Compound	Case	Method	Remark	Result
amorphous HfO2 on an amorphous SiO2 substrate	added F atom (bonded to 2 Hf at 2.12 to 2.18 Å with an angle of 109°; 1.0 Å into the amorphous HfO2 from the interface) at an O vacancy with added 2 F (charge 0; 0.5 Å into the amorphous HfO2 from the interface) in a stack	r2SCAN ΔSCF on HSE06 geometries	atoms' shifts narrowly missed their lab check; one small model of the interface; includes a wider rearrangement of the stack	core-level F 1s binding energy (from the valence band maximum of amorphous HfO2, calibrated to one measured line) 682.62 eV
clean m-HfO2(001)	F atom (bonded to Si) of intact adsorbed SiF4, adsorbed at a surface density of 0.95 × 10¹⁴ per cm²	r2SCAN ΔSCF on r2SCAN+rVV10 geometries	its lab check passed, but had no case like this; the surface is metastable, as it has a lower form; at best metastable, as a reacted form is lower; a bond of the surface opens	core-level F 1s binding energy (from the vacuum level of the adsorbate-free surface, calibrated to one measured line) 692.81 eV
clean NiSi(010) slab (Miller indices referred to the Pnma cell with b shortest)	F atom (bonded to Ta; F-Ta 1.84 Å) of intact adsorbed TaF5, adsorbed at a surface density of 0.89 × 10¹⁴ per cm²	r2SCAN ΔSCF on r2SCAN+rVV10 geometries	its lab check passed, but had no case like this; the thin slab distorts; the surface is metastable, as it has a lower form; partly dissociated, with a bond stretched by over 18%; at best metastable, as a reacted form is lower	core-level F 1s binding energy (from the Fermi level, calibrated to one measured line) 685.67 eV
dimer-reconstructed Si0.5Ge0.5(100) bearing OH on Si and H on Ge in all dimers, in an alternating left-right pattern along the row	F atom (bonded to Si of the surface; one of 2 alike) of reacted F2 (split into 2 × F (on Si)), adsorbed at a surface density of 0.82 × 10¹⁴ per cm²	r2SCAN ΔSCF on r2SCAN+rVV10 geometries	one random arrangement of the alloy; other products may be lower	core-level F 1s binding energy (from the vacuum level of the adsorbate-free surface, calibrated to one measured line) 690.66 eV
amorphous Si3N4 with NH2 and NH surface densities of 4.3 and 4.3 nm⁻², respectively	F atom (in a molecule with no bond to the surface; bonded to C; one of 6 alike) of intact adsorbed hexafluoroacetylacetone (enol), adsorbed at a surface density of 0.86 × 10¹⁴ per cm²	r2SCAN ΔSCF on r2SCAN+rVV10 geometries	its lab check passed, but had no case like this; one small patch, and a learned potential made the glass; the surface is metastable, as it has a lower form; at best metastable, as a reacted form is lower; less sure, as electrons probably drifted into a level that the hole pulls down	core-level F 1s binding energy (from the vacuum level of the adsorbate-free surface, calibrated to one measured line) 692.89 eV
GaN(0001)–Al2O3 interface structure	added F atom (bonded to 2 Ga at 2.06 to 2.16 Å with an angle of 121°; 1.3 Å into the GaN from the interface at the Ga face (0001) of GaN) at an N vacancy with added F (charge +2; 1.3 Å into the GaN from the interface at the Ga face (0001) of GaN) in a stack	r2SCAN ΔSCF on HSE06 geometries	atoms' shifts narrowly missed their lab check; one small model of the interface; the glass has partly ordered	core-level F 1s binding energy (from the valence band maximum of GaN, calibrated to one measured line) 685.81 eV
uncovered (111) face of platinum	F atom (bonded to Pt of the surface; one of 2 alike) of reacted F2 (split into 2 × F (on Pt)), adsorbed at a surface density of 0.94 × 10¹⁴ per cm²	RPBE ΔSCF on r2SCAN+rVV10 geometries	its lab check passed, but had no case like this; other products may be lower	core-level F 1s binding energy (from the Fermi level, calibrated to one measured line) 681.38 eV
hydroxylated anatase TiO2(001) surface (4.7 terminal OH/nm²)	F atom (bonded to Si, and to Ti of the surface; one of 2 alike) of intact adsorbed SiF4, adsorbed at a surface density of 0.78 × 10¹⁴ per cm²	HSE06 ΔSCF on r2SCAN+rVV10 geometries	its lab check passed, but had no case like this; the real surface's full reconstruction is left out	core-level F 1s binding energy (from the vacuum level of the adsorbate-free surface, calibrated to one measured line) 691.72 eV
Si-face 4H-SiC(0001) with 1 ML of H in on-top sites	F atom (bonded to Si of the surface; one of 2 alike) of reacted ClF3 (split into ClF (with no bond to the surface) and 2 × F (on Si)), adsorbed at a surface density of 1.02 × 10¹⁴ per cm²	PBEsol ΔSCF on r2SCAN+rVV10 geometries	other products may be lower	core-level F 1s binding energy (from the vacuum level of the adsorbate-free surface, calibrated to one measured line) 690.72 eV
Ru(0001) slab with an ordered (2×2) overlayer of O adatoms in threefold hcp positions (¼ monolayer)	F atom (in F5W; bonded to W; F-W 1.87 Å) of the adsorbed product of the step WF6 → WF5* + F*, adsorbed at a surface density of 0.99 × 10¹⁴ per cm²	r2SCAN ΔSCF on r2SCAN+rVV10 geometries	its lab check passed, but had no case like this; the product may have lower forms	core-level F 1s binding energy (from the Fermi level, calibrated to one measured line) 684.13 eV
uncovered (111) face of copper	F atom (in F5Mo; bonded to Mo) of the adsorbed product of the step MoF6 → MoF5* + F*, adsorbed at a surface density of 1.14 × 10¹⁴ per cm²	r2SCAN ΔSCF on r2SCAN+rVV10 geometries	its lab check passed, but had no case like this; may be in another magnetic state; the product may have lower forms	core-level F 1s binding energy (from the Fermi level, calibrated to one measured line) 682.86 eV